First-principles data

We ran r²SCAN+rVV10 on a Si atom (in C3H9Si; bonded to 3 C, and to O of the surface) of the adsorbed product of the step O-H* + SiMe3(NMe2) → O-SiMe3* + HNMe2 on hydroxylated anatase TiO₂(001) slab with 4.7 terminally bound OH per nm² of surface (θ = 0.78 nm⁻²) (remark: the real surface's full reconstruction is left out; the product may have lower forms) and found that its bond length Si-C is 1.86 Å, its bond length Si-O (to the surface) is 1.69 Å and its height above the adsorbate-free surface's top heavy atom is 1.7 Å.
We ran r²SCAN+rVV10 on a Si atom (in C3H7Cl2Si; bonded to C and 2 Cl, and to O of the surface) of reacted Si(nPr)Cl3 (split into C3H7Cl2Si (on O) and Cl (with no bond to the surface)) on amorphous Al₂O₃ with a surface OH density of 7.2 nm⁻² (θ = 0.90 nm⁻²) (remark: one small patch, and a learned potential made the glass; the surface is metastable, as it has a lower form; other products may be lower) and found that its bond length Si-C is 1.84 Å, its shortest bond length Si-Cl is 2.04 Å, its longest bond length Si-Cl is 2.05 Å, its bond length Si-O (to the surface) is 1.66 Å and its height above the adsorbate-free surface's top heavy atom is 0.7 Å.
We ran r²SCAN+rVV10 on a Si atom (in C3H9Si; bonded to 3 C, and to O of the surface) of the adsorbed product of the step O-H* + SiMe3(NMe2) → O-SiMe3* + HNMe2 on Ge(100)(2×1) with 0.5 ML OH and 0.5 ML H paired on each dimer, with OH confined to one side of the row (θ = 0.78 nm⁻²) (remark: the product may have lower forms) and found that its bond length Si-C is 1.86 Å, its bond length Si-O (to the surface) is 1.66 Å and its height above the adsorbate-free surface's top heavy atom is 1.3 Å.
We ran r²SCAN+rVV10 on a Si atom (in C2H6ClSi; bonded to 2 C and Cl, and to Si of the surface) of reacted SiMe2Cl2 (split into C2H6ClSi (on Ni and Si) and Cl (on Si)) on pristine (010) facet of Pnma NiSi (smallest lattice constant b) (θ = 0.89 nm⁻²) (remark: the thin slab distorts; the surface is metastable, as it has a lower form; other products may be lower) and found that its bond length Si-C is 1.86 Å, its bond length Si-Cl is 2.17 Å, its bond length Si-Si (to the surface) is 2.34 Å and its height above the adsorbate-free surface's top heavy atom is 2.4 Å.